Calculated properties

Within r2SCAN+rVV10, an antipolar Pbca Hf0.5Zr0.5O2 (100) slab in vacuum (6 cation layers) (2 HCl adsorbed on each side of the slab per 27 Å² cell, Hf and Zr on alternating planes, indexed to a 10.0 × 5.2 × 5.1 Å bulk cell) (remark: not checked against measurements) is found to have a surface energy (mean of both faces, relative to the crystal and free HCl at 0 K) of -0.24 J/m2, an energy relative to the bulk monoclinic (P21/c) phase and free HCl at 0 K of -45.4 meV per cation and an energy of the crystal that it was cut from relative to the bulk monoclinic (P21/c) phase of 21.6 meV per cation. a free-standing (100) film of 6 cation layers cut from body-centred tetragonal (P42/mnm) AlN (indexed on a 5.3 × 5.3 × 3.1 Å cell, 2×1 cell, with 2 H2O taken up on each face per 33 Å² cell) was studied in one-shot HSE06 on r2SCAN+rVV10 orbitals and geometries (remark: the same calculation in r2SCAN+rVV10 missed its lab check), where its surface energy (mean of both faces, relative to the crystal and free H2O at 0 K) equals -0.85 J/m2 and its energy change from the bare film (per H2O taken up, negative if favorable) equals -2.573 eV. a slab model of the orthorhombic Pbcn ZrO2 (011) surface (free-standing, 7 cation layers) (clean slab, indexed to a 5.0 × 5.6 × 5.2 Å bulk cell) was studied in PBEsol on r2SCAN+rVV10 geometries (remark: not checked against measurements; the Pbcn crystal isn't quite a minimum; it may have no barrier to the lower form; only metastable), where its surface energy (mean of both faces) equals 1.52 J/m2. The (5 5 -1) surface of cubic Rh (rhodium) (Fm-3m, No. 225) (non-reconstructed, misoriented from the (110) plane) was studied in LDA on rescaled PBEsol geometries (remark: not checked against measurements), where its surface energy equals 3.06 J/m2. Within r2SCAN+rVV10, an unsupported 10-cation-layer (111) slab cleaved from ferroelectric o-HfO2 (Pca21) (c as polar axis, positive polar surface functionalized with OH⁻ and negative one with H⁺, areal density 1 per 45 Å² each) (remark: not checked against measurements) is found to have a surface energy (mean of both faces, relative to the crystal and free H2O at 0 K) of 1.28 J/m2, an energy relative to the bulk monoclinic (P21/c) phase and free H2O at 0 K of 224.9 meV per cation, an energy of the crystal that it was cut from relative to the bulk monoclinic (P21/c) phase of 44.8 meV per cation and an energy change from the bare film (per pair of charges put on the faces, taking up H2O, negative if favorable) of -3.778 eV. a free-standing fluorite (Fm-3m) CeO2(111) slab with 6 cation layers (1×2 in-plane supercell, unpassivated) was studied in one-shot HSE06 on r2SCAN+rVV10 orbitals and geometries (remark: not checked against measurements), where its surface energy (mean of both faces) equals 0.81 J/m2 and its energy relative to the bulk cubic (fluorite, Fm-3m) phase equals 213.5 meV per cation. Within one-shot HSE06 on r2SCAN+rVV10 orbitals and geometries, a 10-cation-layer free-standing slab of F-43m zinc blende ZnO bounded by (110) faces (hkl for a 4.5 × 4.5 × 4.5 Å cell, 2×2 in-plane cell, +3 HF per face per 58 Å²) (remark: not checked against measurements) is found to have a surface energy (mean of both faces, relative to the crystal and free HF at 0 K) of -0.29 J/m2, an energy relative to the bulk wurtzite (P63mc) phase and free HF at 0 K of -30.2 meV per cation, an energy of the crystal that it was cut from relative to the bulk wurtzite (P63mc) phase of 22.6 meV per cation and an energy change from the bare film (per HF taken up, negative if favorable) of -1.600 eV. Within one-shot HSE06 on r2SCAN+rVV10 orbitals and geometries, a free-standing (210)-cut slab of Pbca TiO2 (brookite) containing 4 layers of metal atoms (4 adsorbed HF per face per 73 Å² surface unit cell, indices based on a 9.2 × 5.4 × 5.1 Å unit cell) (remark: not checked against measurements) is found to have a surface energy (mean of both faces, relative to the crystal and free HF at 0 K) of -0.48 J/m2 and an energy change from the bare film (per HF taken up, negative if favorable) of -1.415 eV.